Calculated properties

Within r2SCAN with semicore states, an O atom (bonded to 2 In and 2 Zn at 2.06 to 2.16 Å) in underdense amorphous InGaZnO₄ of density 4.75 g/cm³ (quenched sample no. 8, free of defects) (remark: such values missed their lab check; a learned potential made the glass; the sign means little, as η is near 1) is found to have a nuclear quadrupole coupling constant C_Q of ¹⁷O of -3.00 MHz.